compound  symmetry  system  functional  remark  result
MgNiSi (magnesium nickel silicide)  Pnma, orthorhombic  Fe_Ni, site fraction 1/8  DFT-PBEsol  -  density of states N(E) averaged over approximately EF ± 0.4 eV 0.373 states/eV per atom
Hf8Ti4OsRu3 intermetallic  I4/mmm, tetragonal  -  BEEF-vdW  -  density of states N(E) averaged over approximately EF ± 0.4 eV 1.169 states/eV per atom
Mg2Cu3Ga  P63/mmc  -  SG4  -  density of states N(E) averaged over approximately EF ± 0.4 eV 0.280 states/eV per atom
Ba3TaTi2O9 (barium tantalum titanium oxide)  P-3m1, trigonal  -  DFT-PBEsol  -  density of states N(E) averaged over approximately EF ± 0.4 eV 0.209 states/eV per atom; BaTiO3–BaTaO3 mixing energy (Pm-3m endmembers as reference) -44.6 meV per atom
Sc3Zn4Si2 (scandium zinc silicide)  P31m, trigonal  -  DFT-r2SCAN  -  density of states N(E) averaged over approximately EF ± 0.4 eV 0.346 states/eV per atom
RuNiGe4 (ruthenium nickel germanide)  I4/mcm, tetragonal  Ga_Ge, 12.5% Ga substitution  vdW-DF2  -  density of states N(E) averaged over approximately EF ± 0.4 eV 0.533 states/eV per atom
2H-tantalum disulfide  -  Cd_Ta, site fraction 1/8  optB88-vdW  doubtful: the cells may differ in a second way, such as a distortion that only some of them made, so their differences needn't come from the stated change  density of states N(E) averaged over approximately EF ± 0.4 eV 0.569 states/eV per atom
L12 PtNi3  Pm-3m, cubic  Cu_Pt, site fraction 1/8  DFT-HSE06  doubtful: the cells may be in different spin or electronic states, so their differences needn't come from the stated change  density of states N(E) averaged over approximately EF ± 0.4 eV 0.300 states/eV per atom; spin polarization ratio near the Fermi energy -51.76 %; net μ_spin per cell 25.96 Bohr magnetons; maximum local spin moment 1.078 Bohr magnetons
Y6C3Se2  C2/m  neutral Se vacancy, 33-atom cell  DFT-PBEsol  -  density of states N(E) averaged over approximately EF ± 0.4 eV 0.491 states/eV per atom
Ti4O (titanium oxide)  Pmmm, orthorhombic  neutral Va_O (site 1 of 3), 30-atom simulation cell  DFT (LDA)  doubtful: the average over energy may be far from the value at the Fermi level itself, and can even change the other way  density of states N(E) averaged over approximately EF ± 0.4 eV 0.818 states/eV per atom
HfZr5GaBi2 intermetallic  Amm2, orthorhombic  -  MS1  -  density of states N(E) averaged over approximately EF ± 0.4 eV 0.441 states/eV per atom; Hf6GaBi2–Zr6GaBi2 mixing energy (P-62m endmembers as reference) -15.70 meV per atom
Ba2Pd4ZnAs3 (barium palladium zinc arsenide)  P-4m2, tetragonal  -  DFT-PBEsol  -  density of states N(E) averaged over approximately EF ± 0.4 eV 0.485 states/eV per atom
Sr2Ag2PBi  P3m1  neutral Sr vacancy (site 2 of 2), 24-atom cell  DFT-r2SCAN  -  density of states N(E) averaged over approximately EF ± 0.4 eV 0.225 states/eV per atom
HfCo4Ag intermetallic  F-43m, cubic  neutral N_i, 24-atom simulation cell  DFT-PBEsol  -  density of states N(E) averaged over approximately EF ± 0.4 eV 1.179 states/eV per atom; spin polarization ratio near the Fermi energy -48.84 %; net μ_spin per cell 14.32 Bohr magnetons; maximum local spin moment 1.264 Bohr magnetons
gamma-TiCu  -  -  r2SCAN+rVV10  -  density of states N(E) averaged over approximately EF ± 0.4 eV 0.560 states/eV per atom
SnNi2Se3 (tin nickel selenide)  P-3m1, trigonal  -  rev-vdW-DF2  -  density of states N(E) averaged over approximately EF ± 0.4 eV 0.545 states/eV per atom